Computed values

| Crystal | Space group | Case | Functional | Result |
|---|---|---|---|---|
| BeCN2 | I-4m2 | - | r²SCAN | net magnetization 0.00 μB per atom |
| Sc4ZrN5 | C2/m | (31-2) surface | r²SCAN | surface energy γ 1.44 J/m^2 |
| AlZn2AgTe4 | I-42m | - | HSE | calculated Eg (direct) 2.08 eV |
| PdBaGe | P213 | - | r²SCAN | shear modulus μ 21 GPa; Young's modulus 58 GPa |
| MgBa3O | Pm-3m | - | r²SCAN | degree of elongation of the equilibrium particle shape 1; particle flatness (Wulff model) 1; fractional area of the dominant set of symmetry-equivalent faces on the Wulff polyhedron 55 %; weighted surface energy of the Wulff shape 0.396 J/m^2; formation energy of a 5 nm nanoparticle -1.017 eV/atom; Wulff crystal sphericity 0.98 |
| TiMg4N4 | Cmcm | - | r2SCAN+rVV10 | shear modulus μ 60 GPa; Young's modulus 158 GPa |
| In3VO6 | Ia-3 | element: O | r2SCAN+U | E_f(V_O) at the surface 3.58 eV |
| Al2Nb3 | P4/mbm | (310) face | r²SCAN | E_vac − EF 4.17 eV |